A hafnium vacancy in orthorhombic hafnia (Pca21) (charge -1, spin 1/2, about C1 symmetry, nucleus: Hf with 7 O at 1.98 to 2.27 Å, 4.59 Å from the atom with the most spin) was studied in DD-PBE0 on HSE06 geometries (remark: the state is in doubt; the electron may be partly the host's own; the isotropic part lacks core polarization), where its isotropic hyperfine coupling constant of ¹⁷⁷Hf equals -0.18 MHz and its axial part (A∥ − A_iso)/2 of the ¹⁷⁷Hf hyperfine tensor equals 0.66 MHz.